Computed values

Task: estimate the r²SCAN+D3(BJ) result for a neutral Te-on-S antisite (site 1 of 4) in HfSnS2Te2 in P3m1 (36-atom cell).
Answer: density of states within about 0.4 eV of the Fermi energy 0.300 states/eV per atom